Calculated properties

| compound | space group | system | theory | result |
|---|---|---|---|---|
| NiCo₂S₄ | I4₁/amd | Ga_Ni defect, 1 in every 4 substituted | r2SCAN | density of electronic states g(E) within roughly 0.4 eV on either side of the Fermi level 0.500 states/eV per atom |
| Mg₄GaSn | P4/mmm | - | SevenNet-l3i5 (machine-learned potential) | second-order elastic constant C44 18.04 GPa; Poisson's ratio (Voigt–Reuss–Hill average) 0.343; polycrystalline longitudinal sound velocity 4.512 km/s; shear sound speed (polycrystalline) 2.205 km/s; Debye temperature from elastic constants 253.4 K |
| Mo5Si3 | C2/c | Au substituting for Mo (6-fold site), 1 in 20 | HISS | density of electronic states g(E) within roughly 0.4 eV on either side of the Fermi level 0.433 states/eV per atom |
| (100) Si₂CGe surface | C2 | thickness t = 17.2 Å | HSE06 | IP 5.32 eV |